DFT results

Compound; Space group; Method; Remark; CBM effective mass [mₑ]
InAsO₃; R3m; DFT-r2SCAN; -; 0.48
SnBrI3; P21; HSE06+D3(BJ); doubtful; 0.93
PtNiGeO₆; Cm; rVV10; -; 1.70
AlIn₄As₄Sb; R3m; DFT-HSE06; -; 0.03
ordered GaP₀.₈Sb₀.₂; I4̄m2; DFT-r2SCAN; -; 0.20
La₃NOS₂; C2/m; DFT-PBEsol; -; 0.98
CdCa₂Se₃; Immm; r²SCAN+D3(BJ)-ATM; -; 0.31
Ca₂LiNTe; P4/mmm; HLE16; -; 0.46
PbAg₂GeS₂Se₂; C2; DFT-HSE06; -; 0.61
ZrGeC₂; P3m1; DFT-HSE06; doubtful; 0.30
SnPt₂Ti₂Si; P4̄m2; DFT-HSE06; doubtful; 1.92
CdZn₃Ca₂Se₂Te₄; C2; DFT-r2SCAN; -; 0.17
GaK₂F₅; P4/mmm; DFT-r2SCAN; -; 0.59
TlCu₂BSe₄; I4̄; mBJ; doubtful; 0.11
bismuth antimonate; P1; DFT-r2SCAN; -; 0.99
ZrHf₂Te₃H₆; Cm; DFT-r2SCAN; doubtful; 0.30